transition-state theory on optB88-vdW//r2SCAN+rVV10 gives the reaction Mo(CO)6 → Mo(CO)5* + CO on hydroxylated monoclinic HfO2(-111) surface with 2.3 terminal and 2.3 bridging OH groups per nm² (10 Pa gas pressure, 1.31 nm² cell) (remark: r2SCAN+rVV10 missed its lab check on sticking probabilities; with estimated vibrations) a Arrhenius activation energy of the reaction from the adsorbed state (250 °C) of 1.25 eV, a log10 of the rate constant of the reaction from the adsorbed state in s⁻¹ (250 °C) of 1.3, a log10 of the reverse rate constant in s⁻¹ (250 °C) of 3.0 and a log10 of the reaction probability per collision (250 °C) of -8.9.